Within r2SCAN, the recoil ejection of Cl from the surface of HCl-modified H-Si(110) (originally one H on each top Si, 4.8 HCl/nm² added) (momentum imparted along the outward normal to the topmost atom, Cl, held to the surface by 1 Cl-Si bond, 1.25 nm² surface cell at 0 K) (remark: Bader's method divides the host's own bonds unreliably) is found to have a mean partial charge from Bader analysis on the silicon attached to it before momentum transfer of 1.98 e.